| Compound | Space group | Functional | Theoretical smallest direct gap [eV] |
|---|---|---|---|
| SrCaTi2O6 | I-42m | HSE | 3.629 |